DFT results

Q: What does rev-vdW-DF2 give for the reaction C2H5* → C2H4* + H* on Si-terminated TiSi(210) (axes b < c < a)?
A: The C-H bond length in the transition state (breaking bond) is 1.58 angstrom, the magnitude of the TS imaginary frequency with the slab atoms held fixed is 768 1/cm, the net adsorbate charge at the transition state from Bader analysis is -0.46 e and the zero-point energy correction to the forward activation energy is -0.15 eV.

Q: What does r2SCAN+rVV10 give for a full inhibitor layer of pentanenitrile (bound by BuCN → C5H8N* + ½ H2) on clean Cu(111) surface (surface cell area 1.48 nm², 6.1 molecules nm⁻²) (remark: this method missed its lab check on layers' densities and losses; the full layer is unfavourable at 200 °C and 100 Pa; this layer may not form)?
A: The mean ΔE<sub>rxn</sub> per molecule is 0.01 eV and the reaction energy of re-inserting the least stable molecule into the layer is -0.18 eV.

Q: What does transition-state theory on r2SCAN+rVV10 with RPBE's prefactor give for a single Cu adatom on Co(0001) with 0.25 ML Ti substituted into the top layer (remark: not checked against measurements; the added element's arrangement is assumed)?
A: The surface-diffusion hop rate per path, lowest-barrier direction, 25 °C is 260 s⁻¹, the surface-diffusion hop rate per path, lowest-barrier direction, 100 °C is 27000 s⁻¹, the surface-diffusion hop rate per path, lowest-barrier direction, 250 °C is 5.4e+06 s⁻¹ and the surface-diffusion hop rate per path, lowest-barrier direction, 400 °C is 1e+08 s⁻¹.

Q: What does r2SCAN give for ruthenium diffusion via vacancies in ZrC [Fm-3m] (occupying the Zr lattice site, associated with a missing Zr atom) (remark: not checked against measurements; a lower resting form isn't counted)?
A: The solute–vacancy binding energy (positive = attractive) is 1.16 eV.

Task: estimate the DLPNO-CCSD(T)/CBS//B3LYP-D4 plus ωB97M-V/SMD solvation result for the wet-etch step in which liquid water breaks the Si-H bond of the silicon model cluster SiH(SiH<sub>3</sub>)<sub>2</sub>-H (1 further explicit water, in pure water, direct path with no adduct) (remark: this method missed its lab check; the change with temperature is unreliable).
Answer: log10(k<sub>Eyring</sub>/s⁻¹) per bond at 80 °C in pure water -14.5 and log10(k<sub>Eyring</sub>/s⁻¹) per bond at 160 °C in pure water -10.9

Task: estimate the r2SCAN+rVV10//rev-vdW-DF2 result for the Ti(CH<sub>3</sub>)(NH<sub>2</sub>)Cl<sub>3</sub>* fragmentation step giving Ti(NH<sub>2</sub>)Cl<sub>3</sub>* + CH<sub>3</sub>* on a TiN(100) slab with an N/Ti mixed termination (remark: this method puts whole depositions too far uphill).
Answer: reaction energy with each species adsorbed separately -0.49 eV

Task: estimate the HSE06 (relaxed in HSE06) result for interstitial O in amorphous In-Ga-Zn oxide (In:Ga:Zn = 3:2:1) (at a site where it rests at charge 0 as a peroxide ion, with O bonded to Ga at 1.93 Å, In at 2.28 Å, and O bonded to In at 2.25 Å, Fermi level at the conduction band minimum, against ½O2) (remark: a learned potential made the glass; not checked against measurements, and a related check on crystals missed; one site in one model; includes a lasting rearrangement of the glass).
Answer: E<sub>form</sub>, charge state 0 0.68 eV

Task: estimate the r2SCAN result for polar orthorhombic (Pca21) Hf<sub>0.25</sub>Zr<sub>0.75</sub>O<sub>2</sub> with Sc on 6.25% of the cation sites and compensating vacancies on 1.56% of the O sites (zero stress, single Zr<sub>23</sub>Hf<sub>7</sub>Sc<sub>2</sub>O<sub>63</sub> SQS, single domain, axis 1 ∥ long axis, axis 3 ∥ P (fluorite reference)) (remark: not checked against measurements).
Answer: piezoelectric charge coefficient (d33) -1.4 pm/V, piezoelectric charge coefficient (d31) -3.2 pm/V, piezoelectric charge coefficient (d32) -2.6 pm/V, piezoelectric charge coefficient (d15) -3.2 pm/V, piezoelectric charge coefficient (d24) 8.3 pm/V and film piezoelectric modulus d33,f under substrate clamping, along c -3.16 pm/V

Q: What does r2SCAN give for an extra Ag atom in hydrogenated amorphous silicon, with 10% H (charge 0, mean over cells' lowest sites) (remark: not checked against measurements; a learned potential made the glass; charge or spin leaves the guest in some cells; the glass settled further in some cells)?
A: The formation energy in the Ag-rich limit (bulk Ag reference) is 0.52 eV and the solution energy referenced to the isolated Ag atom is -2.36 eV.

Q: What does HSE06 (partly with r2SCAN force constants) + T-matrix and Boltzmann transport give for a carbon substitutional on silicon in β-Si<sub>3</sub>N<sub>4</sub> [P6<sub>3</sub>/m] (q = -2, C relaxed off-site, no electron–phonon scattering, defect density 1e20 cm⁻³) (remark: the same calculation in r2SCAN missed its lab check on dopants that give free carriers; the defect's scattering is probably a little low; this method makes the pure crystal's conductivity far too high)?
A: The κ<sub>L</sub> (⊥ c, 300 K) is 89.6 W m⁻¹ K⁻¹ and the κ<sub>ph</sub>(300 K) along c is 159 W m⁻¹ K⁻¹.

Task: estimate the r2SCAN result for a native oxygen interstitial paired with a germanium substitutional on gallium in monoclinic Ga<sub>2</sub>O<sub>3</sub> (charge-state-specific ground-state geometry) (remark: its two charges lie on unlike sites or axes; not checked against measurements).
Answer: (+/-) defect level above the top of the valence band 1.73 eV, dε(+1/-1)/dP, referenced to the VBM 12 meV/GPa and ∂(E<sub>CBM</sub> − ε(+1/-1))/∂P 34 meV/GPa

Q: What does r2SCAN+rVV10 give for the polar Pca2₁ phase of HfO<sub>2</sub> with 3.12 cat.% In and 3.12 cat.% Nb (unstressed, disorder represented by a single Hf<sub>30</sub>InNbO<sub>64</sub> quasirandom cell) (remark: not checked against measurements)?
A: The mean optical dielectric constant is 4.79.

Q: What does r2SCAN+rVV10 give for cubic rocksalt (B1) Al<sub>0.75</sub>Sc<sub>0.25</sub>N doped with zirconium on 18.8% of the cation sites, charge-balanced by vacancies on 6.25% of the cation sites (unstressed, disorder represented by a single Al<sub>24</sub>Sc<sub>12</sub>Zr<sub>9</sub>N<sub>48</sub> quasirandom cell)?
A: The ECN of Sc is 5.7, the mean interatomic distance from Sc to its bonded neighbors is 2.186 angstrom, the ECN of Al is 5.6, the mean interatomic distance from Al to its bonded neighbors is 2.069 angstrom, the ECN of Zr is 5.7 and the mean interatomic distance from Zr to its bonded neighbors is 2.175 angstrom.

Task: estimate the LC-ωPBE + transition-state theory with a kT/h prefactor result for a Ga dangling bond back-bonded to three N atoms near the interface of SiO<sub>2</sub> on the polar faces of GaN (0.7 Å into the GaN from interface 1, the Ga face, (0001), of GaN against SiO2, total charge 0, reaction: among the atoms of Ga• + HF, a step that breaks Ga-O, Ga-F, Ga-O and O-H and forms Ga-F and H-H) (remark: one path at one site in one model; a more direct path may be much lower; an end point may not be fully relaxed; may include a change elsewhere in the stack; more than one step, with one saddle converged; not checked against measurements).
Answer: log10 of the backward rate constant in s⁻¹, including ZPE correction, at 125 °C 3.6 and log10 of the backward rate constant in s⁻¹, including ZPE correction, at 400 °C 7.6

Q: What does a collision-limit estimate on ωB97M(2)//PBE0-D3(BJ) give for the gas-phase reaction Fe(OAc)3 → Fe(OAc)2 + OAc (remark: not checked against measurements)?
A: The log10 of the upper-bound first-order rate constant (s⁻¹) in the high-pressure limit at 200 °C is -11.2, the log10 of the upper-bound first-order rate constant (s⁻¹) in the high-pressure limit at 300 °C is -5.9 and the log10 of the upper-bound first-order rate constant (s⁻¹) in the high-pressure limit at 400 °C is -2.1.

Task: estimate the ωB97M(2)//PBE0-D3(BJ) result for the gas-phase reaction B(vinyl)Cl2 → BCl2 + vinyl (remark: not checked against measurements).
Answer: reaction enthalpy for bond cleavage at 298 K 493.4 kJ/mol